First-principles data

rhombohedral NiPtF₆ [R-3, rhombohedral]
functional: LDA
remark: doubtful
mean electron mass: 6.36 electron masses

WMoS4 [Pm]
functional: LDA
remark: doubtful
mean electron mass: 0.55 electron masses

GeBiSbTe₄, sheet, strained +2% along both in-plane axes
functional: GGA-PBEsol
remark: doubtful: the gap is so narrow that the bands may be inverted
mean electron mass: 0.08 electron masses

monoclinic La₃YO₆ [Cm, monoclinic]
functional: LDA
mean electron mass: 1.17 electron masses